DFT results

PBE gives a neutral tantalum monovacancy in tetragonal Ta2Si (ditantalum silicide) (space group I4/mcm) (24-atom supercell) a density of states within about 0.4 eV of the Fermi level of 0.586 states/eV per atom.
r²SCAN+SOC predicts that Ni substituting for Ag (site 1 of 3) in Ag3Cu3Sn2 (space group Pm) (16.7% Ni) has a density of states within about 0.4 eV of the Fermi level of 0.270 states/eV per atom.
r2SCAN gives zinc-blende SnGe a density of states within about 0.4 eV of the Fermi level of 0.046 states/eV per atom.
r²SCAN+rVV10 gives gallium at the aluminum position in Heusler AlRu2Ti (space group Fm-3m) (sublattice concentration 1/8) (remark: doubtful) a density of states within about 0.4 eV of the Fermi level of 0.709 states/eV per atom.
PBE gives rutile-type ruthenium(IV) oxide a density of states within about 0.4 eV of the Fermi level of 0.616 states/eV per atom.
r2SCAN predicts that cubic IrNbTa2 (space group Fm-3m) has a density of states within about 0.4 eV of the Fermi level of 0.439 states/eV per atom.
PBE gives yuanjiangite (SnAu) a density of states within about 0.4 eV of the Fermi level of 0.343 states/eV per atom.
PBE gives tetragonal InCa (space group I4/mmm) a density of states within about 0.4 eV of the Fermi level of 0.447 states/eV per atom.
PBE gives Nb substituting for Ti in ZrTi2N3 (space group P-3m1) (1 in 8) a density of states within about 0.4 eV of the Fermi level of 0.390 states/eV per atom.
PBEsol predicts that Hf substituting for Lu in rock-salt LuBi (space group Fm-3m) (12.5% Hf) has a density of states within about 0.4 eV of the Fermi level of 0.249 states/eV per atom.
PBE gives CsCl-type CoSi (space group Pm-3m) (remark: doubtful: the average over energy may be far from the value at the Fermi level itself, and can even change the other way) a density of states within about 0.4 eV of the Fermi level of 0.640 states/eV per atom and a spin polarisation near the Fermi level of -38.11 %.
PBE predicts that monoclinic IrTe2 (iridium ditelluride) (space group C2/m) has a density of states within about 0.4 eV of the Fermi level of 0.276 states/eV per atom.